Computed values

InZn₇Ca₂ [C222, #21], Cu(Zn) center (site 3 of 5), 1 of 21 replaced | HSE12s | density of states within about 0.4 eV of the Fermi energy: 0.377 states/eV per atom
ZnRh₃Ca₂ [R3̄m, #166], neutral Va(Rh) center, periodic cell with 24 atoms | HSE12s | density of states within about 0.4 eV of the Fermi energy: 0.385 states/eV per atom